{"formula": "LiCaYBr6", "sg": "P-31c", "xc": "r2SCAN+rVV10", "formation energy per atom [eV per atom]": -2.09}
{"formula": "ScRuSn", "sg": "#139", "xc": "r2SCAN", "formation energy per atom [eV per atom]": -0.66}